ScVO2Br2 [Pmm2]
functional: DFT (LDA)
remark: doubtful: it includes the strain energy of another functional's geometry
E_mix (ref. ScOBr and VOBr, both Pmmn): 24.07 meV per atom

ScV₃O₄Br₄ [Fmm2, #42]
functional: rVV10
E_mix (ref. ScOBr and VOBr, both Pmmn): 9.399 meV per atom
VRH Poisson's ratio: 0.267